InCaSb [I4/mmm, tetragonal]; r2SCAN+rVV10; absorption of a small sphere in water (400 to 700 nm) 17 μm²/μm³; absorption of a small sphere in water (700 to 1350 nm) 4.3 μm²/μm³
Zr8Pd3Cu [P4/mmm]; DFT-r2SCAN; theoretical band gap 0.00 eV
AgLa2Sb [P4/mmm, tetragonal]; r2SCAN+rVV10; states at Fermi level with spin-orbit coupling 0.68 per eV per atom
CO2Cl2 [C2/m, monoclinic]; r2SCAN + spin-orbit coupling; r2SCAN gap with the coupling 3.25 eV
Cu2TlBrCl2 [P2_1/m, monoclinic]; r2SCAN+rVV10 shifted to the HSE06 gap; onset of direct absorption at 1 per μm 3.68 eV; theoretical onset above band gap 0.44 eV; onset of direct absorption at 10 per μm 4.09 eV; direct absorption at 589 nm 0.00 per μm; efficiency of an ideal solar cell 0.5 μm thick by direct absorption 0.9 %
dicobalt germanide (Co2Ge) [Pnma, orthorhombic]; DFT-r2SCAN; magnetisation 0.58 T; spin polarisation at Fermi level -45 %
GaPtRuMg [F-43m, cubic]; DFT-r2SCAN; plasma frequency 6.00 eV; rms Fermi velocity 8.18 ×10⁵ m/s; resistivity times mean free path 11.2 ×10⁻¹⁶ Ω m²
HfNb2Mn [Immm]; DFT-r2SCAN; wavelength (dip in reflectance) 660 nm; reflectance (dip in reflectance) 58 %
BaLaPt2 [P4/mmm]; DFT-r2SCAN; bulk modulus 65 GPa
Zn3Ca2 [Immm, orthorhombic]; DFT-r2SCAN; interband ε2 (0.5 eV) 44; interband ε2 (0.75 eV) 42; interband ε2 (1 eV) 39; interband ε2 (1.25 eV) 25; interband ε2 (1.5 eV) 19; interband ε2 (2 eV) 11
NaAgCdCl4 [Imma]; r2SCAN+rVV10; hole mass (along b) 2.8 m_e; hole mass (along c) 4.7 m_e; hole mass (along a) 6.0 m_e
Al2MnCe [Cmcm, orthorhombic]; DFT-r2SCAN; field gradient Vzz (Mn) 6.85 ×10²¹ V/m²; field gradient's asymmetry (Mn) 0.46; quadrupole coupling size (Mn) 54.7 MHz; highest NQR line (Mn) 15.8 MHz; field gradient Vzz (Al) 1.00 ×10²¹ V/m²; field gradient's asymmetry (Al) 0.21
WUO5 [P222_1, orthorhombic]; r2SCAN+U; electrons per atom (filled shells, O 2p) 4.7; band centre from the valence band top (filled shells, O 2p) -4.58 eV
silica (SiO2) [C2/c, monoclinic]; DFT-r2SCAN; mean electron mass 0.62 m_e; vs expt.: SiO2 (amorphous): electron mass 0.5 m_e (film, tunnelling effective mass, thermally grown thin oxide, Fowler-Nordheim tunnelling)
C20H12Cl2N2Pd [P-1]; r2SCAN+rVV10; volume 11.4 Å³/atom
AlIrRhHf [F-43m, cubic]; DFT-r2SCAN; volume 15.5 Å³/atom
In2ZnHf4 [Cmmm, orthorhombic]; DFT-r2SCAN; quadrupole coupling size (In) 98.3 MHz; highest NQR line (In) 15.5 MHz
Ag2BaTe2 [P-3m1, trigonal]; r2SCAN+rVV10; field gradient Vzz (Te) -4.61 ×10²¹ V/m²; field gradient's asymmetry (Te) 0.00
BaGe3Se4 [Pm]; DFT-HSE06; theoretical least direct gap 1.02 eV; theoretical band gap with spin-orbit coupling 0.99 eV
Sc2Co3Si4 [Cmce]; DFT-r2SCAN; reflectance (450 nm) 44 %; reflectance (550 nm) 46 %; reflectance (633 nm) 49 %; reflectance (650 nm) 50 %
Y3Mg3IrCuGa [P-6]; DFT-r2SCAN; resistivity times mean free path along worst axis 28.3 ×10⁻¹⁶ Ω m²
Ni2ErB2 [C2/c, monoclinic]; DFT-r2SCAN; electrons per atom (filled shells, Er 5d) 2.1; band centre from the Fermi level (filled shells, Er 5d) -3.27 eV; electrons per atom (filled shells, Ni 3d) 8.7; band centre from the Fermi level (filled shells, Ni 3d) -2.79 eV; electrons per atom (filled shells, B 2p) 2.7; band centre from the Fermi level (filled shells, B 2p) -4.24 eV
InTi3 [I4/mmm, tetragonal]; DFT-r2SCAN; plasma frequency 2.20 eV; rms Fermi velocity 2.28 ×10⁵ m/s; resistivity times mean free path 26.6 ×10⁻¹⁶ Ω m²; lowest plasma frequency 1.48 eV; highest plasma frequency 2.48 eV; resistivity times mean free path along best axis 22.3 ×10⁻¹⁶ Ω m²
Ga2RuSc [P2_1/m, monoclinic]; DFT-r2SCAN; states at the Fermi level per eV per atom of its element (Sc 3d) 0.42; states at the Fermi level per eV per atom of its element (Ru 4d) 0.62; states at the Fermi level per eV per atom of its element (Ga 4s) 0.032; states at the Fermi level per eV per atom of its element (Ga 4p) 0.24